When the point defect W(i) in Ga3AlP4 (P-43m, #215) (an ordered alloy) is calculated with r²SCAN, the Bader charge on W for defect charge state q = +3 is 0.91 e, the Bader charge on W for defect charge state q = +2 is 0.67 e, the Bader charge on W for defect charge state q = +1 is 0.50 e and the Bader charge on W for defect charge state q = 0 is 0.33 e.